Calculated properties

r²SCAN gives Sc2HfB4O (space group R-3m) a density of 6.65 g/cm³, a decomposition energy (negative if stable) of -13 meV/atom, an energy of cohesion of 6.82 eV per atom and a DOS at E_F of 0.19 per eV per atom.
r²SCAN predicts that Ba6SrYb2Al6O18 (space group Pnnm) has a density of 5.38 g/cm³, a decomposition energy (negative if stable) of 28 meV/atom and an energy of cohesion of 5.93 eV per atom.
r²SCAN+rVV10 predicts that the potassium barium uranium oxide K4BaU3O12 (space group Fmm2) has a density of 5.44 g/cm³, a decomposition energy (negative if stable) of 50 meV/atom and an energy of cohesion of 5.91 eV per atom.
r²SCAN+U predicts that the cesium molybdenum oxide Cs2Mo2O7 (space group Cc) has a density of 4.22 g/cm³ and a decomposition energy (negative if stable) of 35 meV/atom.
r²SCAN predicts that Hg2SeS (space group Pna2_1) has a density of 7.63 g/cm³, a decomposition energy (negative if stable) of 15 meV/atom and a DOS at E_F of 0.00 per eV per atom.
r²SCAN+U gives BiFe2SbO6 (space group R3) a density of 6.95 g/cm³ and a decomposition energy (negative if stable) of 65 meV/atom.
r²SCAN gives Li7I6Br (space group R3) a density of 3.33 g/cm³, a decomposition energy (negative if stable) of 4 meV/atom and an energy of cohesion of 2.86 eV per atom.
r²SCAN+rVV10 predicts that BaLaZrTiN4 (space group P4mm) has a density of 6.16 g/cm³, a decomposition energy (negative if stable) of 118 meV/atom, an energy of cohesion of 6.17 eV per atom and a DOS at E_F of 0.46 per eV per atom.
r²SCAN predicts that the platinum tin oxide PtSnO4 (space group I4_1md) has a density of 9.10 g/cm³, a decomposition energy (negative if stable) of 18 meV/atom and an energy of cohesion of 4.61 eV per atom.
r²SCAN predicts that the indium bismuth telluride In2BiTe (space group R-3m) has a density of 7.74 g/cm³, a decomposition energy (negative if stable) of 95 meV/atom, an energy of cohesion of 2.53 eV per atom and a DOS at E_F of 0.36 per eV per atom.
r²SCAN predicts that the zinc palladium oxide ZnPd3O7 (space group P-1) has a density of 6.44 g/cm³, a decomposition energy (negative if stable) of 49 meV/atom and an energy of cohesion of 3.71 eV per atom.
r²SCAN predicts that the silver zinc aluminum selenide AgZn2AlSe4 (space group I-42m) has a density of 5.11 g/cm³ and an energy of cohesion of 3.22 eV per atom.
r²SCAN predicts that Zn2SeS (space group P-4m2) has a density of 4.76 g/cm³, a decomposition energy (negative if stable) of 10 meV/atom and an energy of cohesion of 3.01 eV per atom.
r²SCAN+rVV10 gives the gold aluminum telluride AuAlTe2 (space group I-42d) a density of 6.73 g/cm³ and an energy of cohesion of 3.44 eV per atom.
r²SCAN predicts that TiFe4Co2Al2Si3 (space group P-3m1) has a density of 6.73 g/cm³, a decomposition energy (negative if stable) of 27 meV/atom, an energy of cohesion of 4.93 eV per atom and a DOS at E_F of 0.10 per eV per atom.
r²SCAN+rVV10 predicts that Ba5SrTe2O12 (space group I4_1/a) has a density of 6.23 g/cm³, a decomposition energy (negative if stable) of 18 meV/atom and an energy of cohesion of 5.21 eV per atom.